Computed values

compound, symmetry, system, theory, remark, result
AlFe2Zn, P4/mmm, "Ga-on-Al substitution, 1 in 8", PBEsol, -, length of lattice vector a 3.623 angstrom; c lattice constant 3.687 angstrom; average distance from the dopant site to its 12 nearest neighbors 2.578 angstrom; ΔV_atom/V_atom 0.065 %
Sb3Sn4Te, Cmmm, "I-on-Te substitution, 1 in 4", r2SCAN, -, length of lattice vector a 8.796 angstrom; unit cell dimension b 12.45 angstrom; c lattice constant 4.369 angstrom; average distance from the dopant site to its 6 nearest neighbors 3.298 angstrom; ΔV_atom/V_atom 1.299 %
Ge3MgRh4Sr2, C222, "Bi-on-Ge substitution (4-fold site), 1 in 9", r2SCAN, -, length of lattice vector a 6.056 angstrom; unit cell dimension b 6.048 angstrom; c lattice constant 10.56 angstrom; average distance from the dopant site to its 4 nearest neighbors 2.781 angstrom; ΔV_atom/V_atom 2.145 %
Br4F2Rb2V, I4/mmm, -, HSE06, -, length of lattice vector a 7.658 angstrom; c lattice constant 9.524 angstrom; calculated density 3.446 g/cc; average nearest-neighbor distance ⟨dNN⟩ 2.510 angstrom; avg. distance from Rb to its 12 NNs 3.700 angstrom
BCuTi, Cmcm, "Ga-on-B substitution, 1 in 10", r2SCAN, -, length of lattice vector a 3.288 angstrom; unit cell dimension b 13.34 angstrom; c lattice constant 3.067 angstrom; average distance from the dopant site to its 2 nearest neighbors 2.024 angstrom; ΔV_atom/V_atom 3.875 %
BCu2InS4, I-4, -, r2SCAN, -, length of lattice vector a 5.219 angstrom; c lattice constant 10.26 angstrom
MgSeTe3Zn3, Cm, -, PBEsol, -, length of lattice vector a 15.81 angstrom; unit cell dimension b 4.261 angstrom; c lattice constant 7.402 angstrom
FePd2RuSc4, P4/mmm, -, r2SCAN, -, length of lattice vector a 3.236 angstrom; c lattice constant 6.389 angstrom; calculated density 6.820 g/cc; average nearest-neighbor distance ⟨dNN⟩ 2.765 angstrom; avg. distance from Ru to its 8 NNs 2.739 angstrom; avg. distance from Fe to its 8 NNs 2.739 angstrom
Ag4Al6Ca, P-6m2, -, r2SCAN, -, length of lattice vector a 7.443 angstrom; c lattice constant 4.198 angstrom
AuHgKS2, P-1, -, PBEsol, -, length of lattice vector a 5.469 angstrom; unit cell dimension b 6.705 angstrom; c lattice constant 7.309 angstrom
hexagonal perovskite BaNiO3, -, "Cr-on-Ni substitution, 1 in 6", HSE06, -, length of lattice vector a 5.663 angstrom; c lattice constant 4.778 angstrom; average distance from the dopant site to its 6 nearest neighbors 1.899 angstrom; ΔV_atom/V_atom 0.686 %
Al3Cu4, R3m, -, r2SCAN, -, length of lattice vector a 2.721 angstrom; c lattice constant 43.10 angstrom
C5Si4Ti, Cm, "B-on-Si substitution (site 4 of 4), 1 in 12", r2SCAN, -, length of lattice vector a 10.35 angstrom; unit cell dimension b 3.090 angstrom; c lattice constant 7.668 angstrom; average distance from the dopant site to its 4 nearest neighbors 1.752 angstrom; ΔV_atom/V_atom -2.186 %
O7Sn2Sr3, Cmcm, "Si-on-Sn substitution, 25% Si", HSE06, -, length of lattice vector a 20.29 angstrom; unit cell dimension b 5.635 angstrom; c lattice constant 5.597 angstrom; average distance from the dopant site to its 6 nearest neighbors 1.845 angstrom; ΔV_atom/V_atom -5.656 %
Mo4Se5Te3, Pm, -, r²SCAN+rVV10, -, length of lattice vector a 5.857 angstrom; unit cell dimension b 3.391 angstrom; c lattice constant 13.65 angstrom
Au5Ag, -, "(10-10) film, about 9 Å thick ({11-20} on the underlying hexagonal axes)", PBEsol, -, length of lattice vector a 4.787 angstrom; unit cell dimension b 4.954 angstrom; average nearest-neighbor distance ⟨dNN⟩ 2.747 angstrom; vertical distance between the top and bottom atoms 6.905 angstrom
HfZr2TiN4, P4mm, "W substituting for Zr (site 1 of 2), 1 in 8", r2SCAN, -, length of lattice vector a 3.171 angstrom; c lattice constant 8.950 angstrom; average distance from the dopant site to its 6 nearest neighbors 2.233 angstrom; ΔV_atom/V_atom -1.288 %
GaIn3S2Se2, P3m1, "Te-on-S substitution (site 4 of 4), 1 in 12", r²SCAN+D3(BJ), -, length of lattice vector a 3.890 angstrom; c lattice constant 33.20 angstrom; average distance from the dopant site to its 3 nearest neighbors 2.786 angstrom; ΔV_atom/V_atom 1.748 %
RuCo2Al3, P4/mmm, "Pt substituting for Ru, 1 in 4", r2SCAN, -, length of lattice vector a 2.896 angstrom; c lattice constant 8.620 angstrom; average distance from the dopant site to its 8 nearest neighbors 2.580 angstrom; ΔV_atom/V_atom 0.375 %
Pb4Se5Sn, R-3m, "S-on-Se substitution (site 2 of 3), 20% S", HSE06, -, length of lattice vector a 4.313 angstrom; c lattice constant 52.85 angstrom; average distance from the dopant site to its 6 nearest neighbors 3.002 angstrom; ΔV_atom/V_atom -1.992 %
Cr4InNiSe8, I-4m2, -, PBEsol, doubtful, length of lattice vector a 7.368 angstrom; c lattice constant 10.42 angstrom
Hf3Si2, P4/mbm, "Er substituting for Hf (4-fold site), 8.33% Er", PBEsol, -, length of lattice vector a 7.033 angstrom; c lattice constant 3.599 angstrom; average distance from the dopant site to its 4 nearest neighbors 2.832 angstrom; ΔV_atom/V_atom 1.355 %
Ni5O8, C2/m, -, HSE06, not the ground state, "length of lattice vector a 9.366 angstrom; unit cell dimension b 5.566 angstrom; c lattice constant 4.750 angstrom; calculated density 5.706 g/cc; average nearest-neighbor distance ⟨dNN⟩ 1.847 angstrom; ∠(a, c) of the conventional cell 97.88 deg"
IKO3, R3c, -, r2SCAN, -, length of lattice vector a 6.289 angstrom; c lattice constant 15.57 angstrom